First-principles data

Crystal, System, Functional, Remark, Result
"Si(100)-(2×1), with one F on each dimer atom", "etch step (*Si)SiF3 + Br(g) → *Si• + SiBrF3(g) (Br• breaking the last Si-Si back bond; once the site has reacted with 2 F2), 1.18 nm² cell", RPBE//r²SCAN+rVV10, r2SCAN+rVV10 missed its lab check on barriers; a barrierless path may exist; its electronic state is in doubt; semilocal DFT tends to lower or remove radicals' barriers, "reverse barrier from the adsorbed products 2.57 eV; highest overall barrier between any state and a later state, with the desorption step counted 0.41 eV"
amorphous Ta2O5 with 4.7 OH per nm², "reaction O-H* + TaCl5 → O-TaCl4* + HCl (first ligand exchange), 1.27 nm² cell", ωB97M-V//r²SCAN+rVV10, r2SCAN+rVV10 missed its lab check on barriers; one patch of a glass that a learned potential made; other bonds change too, "reverse reaction barrier, largest minimum-to-saddle-point rise 0.10 eV"
(101̄0)-oriented GaN with one Ga–NH₂ bond per surface Ga and one N–H bond per surface N, "etch step *Ga + *NH2 + HF(g) → *Ga-F + NH3(g) (HF turning NH2 into NH3; once the site has reacted with 1 HF), 0.99 nm² surface cell", r²SCAN+rVV10, not checked against measurements; a barrierless path may exist; a higher saddle may lie on the way; a lower path may exist; the saddle covers only a later part of the step; the saddle covers only part of the step; the saddle may be that of another motion, reverse barrier from the adsorbed products 1.41 eV
"Ge(111), with one H on each top Ge atom", "etch step (*Ge)GeF3 + HCl(g) → *GeH + GeClF3(g) (HCl breaking the last Ge-Ge back bond; once the site has reacted with 2 HF), 1.25 nm² cell", rev-vdW-DF2//r²SCAN+rVV10, r2SCAN+rVV10 missed its lab check on barriers; may include the relief of strain in an etched pit, reverse barrier from the adsorbed products 1.23 eV